- rhombohedral ordered Sn0.875Si0.125 [R3m, #160], (11-20)-plane biaxial strain: -0.75%: optB88-vdW calculated E_gap 0.00 eV
- Al6AsN5 [P31m]: DFT-LDA (remark: doubtful) harmonic average of the effective mass of holes over crystal directions 1.587 m_0
- monoclinic PbMg2SeTe2 [Cm, #8]: GGA-PBEsol (remark: without LO-TO splitting) highest Γ-point phonon frequency 285 cm^-1
- V2TaSn [Cmcm], on the lattice of Ti2TaSn: AM05 D(E) averaged from about 0.2 eV below to about 0.2 eV above EF 0.991 states/eV per atom
- orthorhombic Sc2CuAl intermetallic [Amm2, #38]: HSE06 hybrid DFT (remark: without LO-TO splitting) highest Γ-point phonon frequency 323 cm^-1
- tetragonal MgZr2Rh intermetallic [P4mm, #99]: HSE06 hybrid DFT bulk modulus B0 98 GPa
- SrZnSb [P63/mmc]: BEEF-vdW ΔEf -0.55 eV/atom
- orthorhombic BaMnSnSb (barium manganese tin antimonide) [Cmcm, #63]: r2SCAN meta-GGA D(E) averaged from about 0.4 eV below to about 0.4 eV above EF 0.480 states/eV per atom, near-EF spin polarization -19.40 %, largest local magnetic moment (spin contribution) 4.216 μB